According to HSE06, C2H6FeO6 [#14] has a calculated electronic band gap of 3.6 eV.